According to ωB97X-D3(BJ), the activated complex in the gas-phase abstraction reaction of Ti(CH3)Cl3 with atomic hydrogen that yields Ti(CH3)Cl2 and HCl (doublet path) has a length of the Ti-Cl bond being cleaved of 2.24 Å, a Mayer bond order of the scissile titanium–chlorine bond of 0.99, a r(H–Cl) for the bond being formed of 2.09 Å and a MBO(H···Cl) for the bond being formed of 0.16.
At the ωB97X-D3(BJ) level, gaseous TiClI⁻ (quartet, anion of: chloroiodotitanium) (remark: a ground state's spin is unsure) shows an interatomic distance d(Ti-Cl) of 2.372 Å, an interatomic distance d(Ti-I) of 2.729 Å and a θ(Cl–Ti–I) of 179 °.
According to PBE0-D3(BJ), gaseous TiCl3(OMe) has a d(Ti-Cl), centre to ligand of 2.189 Å, a d(Ti-O), centre to ligand of 1.718 Å, a q_IAO of the central Ti of 1.26 e and a q(Ti) of the central atom from Bader analysis of 2.14 e.
According to ωB97X-D3(BJ), gaseous TiCl3(NMe2)⁺ (doublet, cation of: trichloro(dimethylamido)titanium) has a titanium–chlorine distance (centre to ligand) of 2.127 Å, an interatomic distance d(Ti-N) of 2.041 Å, a Cl-Ti-Cl bond angle (min.) of 113 °, a max. bond angle Cl-Ti-Cl of 114 °, a smallest chlorine–titanium–nitrogen angle of 103 ° and a widest Cl–Ti–N angle of 107 °.
At the ωB97X-D3(BJ) level, gaseous TiCl3(OPh)⁻ (doublet, anion of: trichloro(phenoxo)titanium) shows a titanium–chlorine distance (centre to ligand) of 2.292 Å, an interatomic distance d(Ti-O) of 1.865 Å, a Cl-Ti-Cl bond angle (min.) of 109 °, a max. bond angle Cl-Ti-Cl of 110 °, a smallest chlorine–titanium–oxygen angle of 105 ° and a widest Cl–Ti–O angle of 117 °.
According to PBE0-D3(BJ), gaseous TiCl3(OSiH3) has a d(Ti-Cl), centre to ligand of 2.181 Å, a d(Ti-O), centre to ligand of 1.742 Å, a q_IAO of the central Ti of 1.28 e and a q(Ti) of the central atom from Bader analysis of 2.15 e.
According to ωB97X-D3(BJ), gaseous TiCl2(NMe2)⁻ (triplet, anion of: dichloro(dimethylamido)titanium) has a titanium–chlorine distance (centre to ligand) of 2.372 Å, an interatomic distance d(Ti-N) of 1.976 Å, a Cl-Ti-Cl bond angle of 118 ° and a θ(Cl–Ti–N) of 121 °.
According to ωB97X-D3(BJ), the TiCl4···CH3CH(CH3)OH reactant complex on the gas-phase protonolysis pathway to Ti(CH3CH(CH3)O)Cl3 + HCl (singlet) has a r_Ti–Cl (bond cleaved in the reaction) of 2.22 Å, a Ti–Cl Mayer BO (bond cleaved in the reaction) of 1.05, a r_H–O (bond cleaved in the reaction) of 0.97 Å, a H–O Mayer BO (bond cleaved in the reaction) of 0.94, a r(Ti–O) for the bond made in the reaction of 2.18 Å and a MBO(Ti–O) for the bond formed during the reaction of 0.30.
At the PBE0-D3(BJ) level, gaseous TiCl2(OH)2 shows a d(Ti-Cl), centre to ligand of 2.200 Å, a d(Ti-O), centre to ligand of 1.769 Å, a q_IAO of the central Ti of 1.40 e and a q(Ti) of the central atom from Bader analysis of 2.23 e.
According to ωB97X-D3(BJ), gaseous TiCl(NMe2)2 (name: chlorobis(dimethylamido)titanium) has an interatomic distance d(Ti-Cl) of 2.265 Å, a titanium–nitrogen distance (centre to ligand) of 1.888 Å, a θ(Cl–Ti–N) of 120 ° and a N-Ti-N bond angle of 121 °.
At the ωB97X-D3(BJ) level, the gas-phase reaction TiCl4 + C6H5OH → Ti(OC6H5)Cl3 + HCl (second reactant: a molecular model of a phenolic hydroxyl; surface modeled: an oxidised carbon mask, or a resist) shows a bond length r(Ti–Cl) (reactant 1, reacting bond) of 2.16 Å, a Mayer bond order in reactant 1 of the Ti–Cl bond involved in the reaction of 1.20, an atomic charge of Ti in the first reactant from Hirshfeld population analysis of 0.42 e, a bond distance d(H–O) (reactant 2, reacting bond) of 0.96 Å and a H–O Mayer bond order in the second reactant (reacting bond) of 0.96.
At the ωB97X-D3(BJ) level, the gas-phase protolysis Ti(N(CH3)2)4 + HCl → Ti(N(CH3)2)3Cl + HN(CH3)2 shows a newly formed Ti–Cl bond distance in product 1 of 2.28 Å, a Ti–Cl Mayer bond order in the first product (new bond) of 0.99, a Hirshfeld partial charge on the Ti atom of the first product of 0.45 e, a r(H–N) for the bond formed in the second product of 1.01 Å and a Mayer bond order between the newly bonded H and N atoms in the second product of 0.98.